Crystal & Case & Method & Remark & Shortest bond length Pt-Pt [Å] & Longest bond length Pt-Pt [Å] & Bond length Pt-O (to the adsorbate) [Å] \\
\hline
bare Pt(111) surface & surface Pt atom (bonded to 9 Pt, and to O of the adsorbate; 0.1 Å above the adsorbate-free surface's top heavy atom; one of 3 alike) beside reacted H2O2 (split into 2 × OH (on Pt)), adsorption density 0.94 nm⁻² & r²SCAN+rVV10 & other products may be lower & 2.71 & 3.03 & 2.07 \\